Simulation summary

Compound & Symmetry & System & Theory & Result \\
\hline
wurtzite AlN & P63mc & C on N's site next to Li on Al's site, charge -2, spin 1/2, about C3v symmetry, nucleus: N with 4 Al at 1.87 to 1.94 Å, 2.95 Å from the atom with the most spin, mean of 3 alike & PBEsol on HSE06 geometries & isotropic ¹⁴N hfcc 7.12 MHz; ¹⁴N anisotropic hyperfine constant b (A∥ = a + 2b) 2.01 MHz; quadrupolar coupling constant C$_{Q}$ for nitrogen-14 0.12 MHz; spin-up minus spin-down electron count in the atom's Voronoi cell 0.039 electrons \\
BN & F-43m & B on N's site, charge -1, spin 1/2, about C3v symmetry, nucleus: N with 4 B at 1.56 Å, 5.04 Å from the atom with the most spin, mean of 3 alike & DFT-HSE06 & isotropic ¹⁴N hfcc 0.89 MHz; ¹⁴N anisotropic hyperfine constant b (A∥ = a + 2b) 0.23 MHz; quadrupolar coupling constant C$_{Q}$ for nitrogen-14 -0.12 MHz; EFG asymmetry (V$_{xx}$ − V$_{yy}$)/V$_{zz}$ 0.31; spin-up minus spin-down electron count in the atom's Voronoi cell 0.003 electrons; site-projected net spin of p character (PAW sphere) 0.002 electrons \\
wurtzite GaN & P6$_{3}$mc & nearest-neighbor $\mathrm{Ge_{Ga}}$–$\mathrm{N_{i}}$ pair, charge +1, spin 1/2, about C1 symmetry, nucleus: N with 4 Ga at 1.93 to 1.96 Å, 2.82 Å from the atom with the most spin & PBEsol on HSE06 geometries & isotropic ¹⁴N hfcc 8.51 MHz; ¹⁴N anisotropic hyperfine constant b (A∥ = a + 2b) 2.33 MHz; quadrupolar coupling constant C$_{Q}$ for nitrogen-14 0.41 MHz; spin-up minus spin-down electron count in the atom's Voronoi cell 0.045 electrons \\